Calculated properties

WC predicts that the (100) facet of RbZrFeAs$_{2}$ (No. 119) (8.4 Å thick film) (remark: doubtful: it includes the strain energy of another functional's geometry) has a γ$_{surf}$ of 1.00 J m-2.
LDA gives the (10-10) facet of NiAg (No. 166) (6.2 Å thick film) (remark: doubtful: it includes the strain energy of another functional's geometry) a γ$_{surf}$ of 1.75 J m-2.
PBE predicts that the (11-20) facet of HfSiC$_{2}$ (No. 160) (6.6 Å thick film) has a γ$_{surf}$ of 1.47 J m-2.
PET-OMAD-S (machine-learned potential) predicts that the (11-20) facet of MgCu$_{3}$ (No. 166) (4.1 Å thick film) has a γ$_{surf}$ of 1.29 J m-2.